DFT results

Formula & Space group & Case & Theory & Result \\
\hline
SnSi3CGe3 & Pmm2 & - & DFT-r2SCAN & E_f 0.18 eV/atom \\
VHfSe2Te2 & P-6m2 & at the lattice parameters of HfMoSe2Te2 & DFT-HSE06 & calculated VBM–CBM gap 0.00 eV \\